Computed values

| compound | symmetry | system | theory | theoretical band gap [eV] |
|---|---|---|---|---|
| Al3Zr5 | I4/mcm, No. 140 | -1.5% [001] uniaxial strain | PBEsol | 0.00 |
| rubidium dibromoiodide | R-3m, No. 166 | -1.2% [0001] uniaxial strain | r2SCANh+SOC | 2.75 |
| CaCu2O3 | Cmmm, No. 65 | - | HISS | 0.00 |
| ZrBr2Cl | Amm2 | - | HSE06+D3 | 1.19 |